Calculated properties

| Formula | Space group | Case | Method | Result |
|---|---|---|---|---|
| YCuTe2 | P3m1 | (01-12) surface | r2SCAN+rVV10 | specific surface energy 0.5 J/m2 |
| SrSb2 | C2/m, No. 12 | - | r2SCAN+rVV10 | bulk modulus K 38 GPa |